Simulation summary

| crystal | symmetry | method | remark | result |
|---|---|---|---|---|
| Mg<sub>2</sub>Ga<sub>2</sub>Se<sub>4</sub>S | #164 | r2SCAN+rVV10 | - | layer exfoliation energy 15.9 meV Å⁻²; layer exfoliation energy (ΔE<sub>exf</sub>) 23 meV/atom; monolayer IP 5.30 eV; single-layer electron affinity 3.92 eV; single-layer thickness (outermost atoms, center to center) 12.59 Å |
| Ba<sub>2</sub>MgIr | #160 | r2SCAN+rVV10 | - | layer exfoliation energy 25.4 meV Å⁻²; layer exfoliation energy (ΔE<sub>exf</sub>) 115 meV/atom; N(E<sub>F</sub>) of the monolayer 0.43 per eV per atom; monolayer WF 2.59 eV; single-layer thickness (outermost atoms, center to center) 4.16 Å |
| YBiOS2 | P4/nmm | r2SCAN+rVV10 | - | layer exfoliation energy 35.1 meV Å⁻²; layer exfoliation energy (ΔE<sub>exf</sub>) 53 meV/atom; monolayer IP 5.00 eV; single-layer electron affinity 4.02 eV |
| SrCa2Ni | Cmcm | r2SCAN+rVV10 | - | layer exfoliation energy 56.8 meV Å⁻²; layer exfoliation energy (ΔE<sub>exf</sub>) 279 meV/atom; N(E<sub>F</sub>) of the monolayer 0.76 per eV per atom; monolayer WF 2.77 eV; single-layer thickness (outermost atoms, center to center) 4.61 Å |
| PtGaTe4 | C2/m | r2SCAN+rVV10 | - | layer exfoliation energy 30.4 meV Å⁻²; layer exfoliation energy (ΔE<sub>exf</sub>) 143 meV/atom; exfoliation energy without layer relaxation 42.1 meV Å⁻²; interlayer binding energy for an energetically more favourable stacking 33.0 meV Å⁻²; N(E<sub>F</sub>) of the monolayer 0.28 per eV per atom |
| BaSr<sub>2</sub>Pd<sub>2</sub> | #36 | r2SCAN+rVV10 | - | layer exfoliation energy 50.9 meV Å⁻²; layer exfoliation energy (ΔE<sub>exf</sub>) 146 meV/atom; N(E<sub>F</sub>) of the monolayer 0.34 per eV per atom; monolayer WF 2.88 eV; monolayer total magnetic moment 0.15 μB per formula unit |
| Mg(SH)Cl | #186 | r2SCAN+rVV10 | - | layer exfoliation energy 19.3 meV Å⁻²; layer exfoliation energy (ΔE<sub>exf</sub>) 61 meV/atom; work function difference ΔΦ between the two faces of the monolayer 2.33 eV; single-layer thickness (outermost atoms, center to center) 3.94 Å; lattice strain on going from bulk to free-standing monolayer -0.2 % |
| InSnBr<sub>4</sub>Cl | #12 | r2SCAN+rVV10 | - | layer exfoliation energy 8.9 meV Å⁻²; layer exfoliation energy (ΔE<sub>exf</sub>) 57 meV/atom; monolayer IP 6.81 eV |
| Ti<sub>2</sub>N<sub>2</sub>BrCl | #25 | r2SCAN+rVV10 | - | layer exfoliation energy 15.6 meV Å⁻²; layer exfoliation energy (ΔE<sub>exf</sub>) 34 meV/atom; work function difference ΔΦ between the two faces of the monolayer 0.39 eV; single-layer thickness (outermost atoms, center to center) 5.34 Å; lattice strain on going from bulk to free-standing monolayer 0.0 % |
| SrCoP | #129 | r2SCAN+rVV10 | - | layer exfoliation energy 58.1 meV Å⁻²; layer exfoliation energy (ΔE<sub>exf</sub>) 141 meV/atom; N(E<sub>F</sub>) of the monolayer 0.69 per eV per atom; monolayer WF 3.17 eV; monolayer total magnetic moment 0.46 μB per formula unit |
| TaTe2 | P63/mmc | r2SCAN+rVV10 | - | layer exfoliation energy 22.0 meV Å⁻²; layer exfoliation energy (ΔE<sub>exf</sub>) 87 meV/atom; interlayer binding energy for an energetically more favourable stacking 22.8 meV Å⁻²; N(E<sub>F</sub>) of the monolayer 0.35 per eV per atom; monolayer WF 5.09 eV |
| Ge<sub>3</sub>AsTe<sub>6</sub> | #11 | r2SCAN+rVV10 | - | layer exfoliation energy 28.7 meV Å⁻²; layer exfoliation energy (ΔE<sub>exf</sub>) 74 meV/atom; N(E<sub>F</sub>) of the monolayer 0.43 per eV per atom; monolayer WF 4.67 eV; single-layer thickness (outermost atoms, center to center) 12.01 Å |
| GeS | P4/nmm | r2SCAN+rVV10 | - | layer exfoliation energy 24.7 meV Å⁻²; layer exfoliation energy (ΔE<sub>exf</sub>) 91 meV/atom; interlayer binding energy for an energetically more favourable stacking 28.4 meV Å⁻²; monolayer IP 4.74 eV; single-layer electron affinity 3.19 eV |
| Ca<sub>2</sub>HgBr<sub>6</sub> | #12 | r2SCAN+rVV10 | - | layer exfoliation energy 10.9 meV Å⁻²; layer exfoliation energy (ΔE<sub>exf</sub>) 54 meV/atom; monolayer IP 7.48 eV |
| CuSbS2 | Pnma | r2SCAN+rVV10 | - | layer exfoliation energy 23.8 meV Å⁻²; layer exfoliation energy (ΔE<sub>exf</sub>) 71 meV/atom; interlayer binding energy for an energetically more favourable stacking 28.8 meV Å⁻² |
| Ca<sub>2</sub>RhB | #160 | r2SCAN+rVV10 | - | layer exfoliation energy 84.3 meV Å⁻²; layer exfoliation energy (ΔE<sub>exf</sub>) 246 meV/atom; N(E<sub>F</sub>) of the monolayer 0.54 per eV per atom; monolayer WF 3.60 eV; single-layer thickness (outermost atoms, center to center) 3.93 Å |
| BaNiCu | #11 | r2SCAN+rVV10 | - | layer exfoliation energy 35.0 meV Å⁻²; layer exfoliation energy (ΔE<sub>exf</sub>) 110 meV/atom; N(E<sub>F</sub>) of the monolayer 0.79 per eV per atom; monolayer WF 2.55 eV; monolayer total magnetic moment 0.70 μB per formula unit |
| Ba<sub>2</sub>SrPt | #63 | r2SCAN+rVV10 | - | layer exfoliation energy 45.3 meV Å⁻²; layer exfoliation energy (ΔE<sub>exf</sub>) 258 meV/atom; N(E<sub>F</sub>) of the monolayer 0.74 per eV per atom; monolayer WF 2.67 eV; single-layer thickness (outermost atoms, center to center) 4.37 Å |
| samarium tritelluride | #63 | r2SCAN+rVV10 | 4f levels left out | layer exfoliation energy 23.1 meV Å⁻²; layer exfoliation energy (ΔE<sub>exf</sub>) 55 meV/atom; N(E<sub>F</sub>) of the monolayer 0.20 per eV per atom; monolayer WF 5.02 eV; single-layer thickness (outermost atoms, center to center) 9.26 Å |
| MgPuBr<sub>4</sub> | #10 | r2SCAN+rVV10 | - | layer exfoliation energy 12.3 meV Å⁻²; layer exfoliation energy (ΔE<sub>exf</sub>) 58 meV/atom; interlayer binding energy for an energetically more favourable stacking 12.6 meV Å⁻²; monolayer IP 3.88 eV |
| Na2ZrI6 | R-3 | r2SCAN+rVV10 | - | layer exfoliation energy 11.3 meV Å⁻²; layer exfoliation energy (ΔE<sub>exf</sub>) 63 meV/atom; monolayer IP 6.82 eV |
| Cu2MnTe3 | P21/m | r2SCAN+rVV10 | - | layer exfoliation energy 22.3 meV Å⁻²; layer exfoliation energy (ΔE<sub>exf</sub>) 79 meV/atom; N(E<sub>F</sub>) of the monolayer 0.35 per eV per atom; monolayer WF 4.96 eV; monolayer total magnetic moment 3.56 μB per formula unit |
| TaBS | R-3m | r2SCAN+rVV10 | - | layer exfoliation energy 25.2 meV Å⁻²; layer exfoliation energy (ΔE<sub>exf</sub>) 37 meV/atom; N(E<sub>F</sub>) of the monolayer 0.15 per eV per atom; monolayer WF 5.52 eV; single-layer thickness (outermost atoms, center to center) 6.39 Å |
| Cd<sub>3</sub>SnCl<sub>8</sub> | #166 | r2SCAN+rVV10 | - | layer exfoliation energy 11.7 meV Å⁻²; layer exfoliation energy (ΔE<sub>exf</sub>) 52 meV/atom; monolayer IP 6.74 eV |
| Ir<sub>2</sub>S<sub>2</sub>BrCl | #25 | r2SCAN+rVV10 | - | layer exfoliation energy 17.8 meV Å⁻²; layer exfoliation energy (ΔE<sub>exf</sub>) 49 meV/atom; work function difference ΔΦ between the two faces of the monolayer 0.37 eV |
| tantalum diselenide | #166 | r2SCAN+rVV10 | - | layer exfoliation energy 22.6 meV Å⁻²; layer exfoliation energy (ΔE<sub>exf</sub>) 79 meV/atom; interlayer binding energy for an energetically more favourable stacking 24.2 meV Å⁻²; N(E<sub>F</sub>) of the monolayer 0.57 per eV per atom; monolayer WF 4.78 eV |
| Mn(OH)Br | #12 | r2SCAN+U+rVV10 | - | layer exfoliation energy 24.9 meV Å⁻²; layer exfoliation energy (ΔE<sub>exf</sub>) 69 meV/atom; monolayer IP 5.80 eV; single-layer electron affinity 2.06 eV; single-layer thickness (outermost atoms, center to center) 3.79 Å |
| La<sub>6</sub>CN<sub>2</sub> | #12 | r2SCAN+rVV10 | - | layer exfoliation energy 80.4 meV Å⁻²; layer exfoliation energy (ΔE<sub>exf</sub>) 318 meV/atom; N(E<sub>F</sub>) of the monolayer 0.62 per eV per atom; monolayer WF 3.51 eV; monolayer total magnetic moment 1.01 μB per formula unit |
| Mg(NO<sub>3</sub>)<sub>2</sub>·2H<sub>2</sub>O | #14 | r2SCAN+rVV10 | - | layer exfoliation energy 23.4 meV Å⁻²; layer exfoliation energy (ΔE<sub>exf</sub>) 39 meV/atom; exfoliation energy without layer relaxation 52.1 meV Å⁻²; monolayer IP 7.35 eV |
| barium diselenite | #15 | r2SCAN+rVV10 | - | layer exfoliation energy 23.1 meV Å⁻²; layer exfoliation energy (ΔE<sub>exf</sub>) 64 meV/atom; monolayer IP 6.56 eV; single-layer electron affinity 2.86 eV |
| Ba6AuAs2 | C2/m | r2SCAN+rVV10 | - | layer exfoliation energy 33.8 meV Å⁻²; layer exfoliation energy (ΔE<sub>exf</sub>) 220 meV/atom; N(E<sub>F</sub>) of the monolayer 1.12 per eV per atom; monolayer WF 2.69 eV; single-layer thickness (outermost atoms, center to center) 3.56 Å |
| Eu2GeI6 | P-31m | r2SCAN+rVV10 | - | layer exfoliation energy 10.8 meV Å⁻²; layer exfoliation energy (ΔE<sub>exf</sub>) 64 meV/atom; interlayer binding energy for an energetically more favourable stacking 11.1 meV Å⁻² |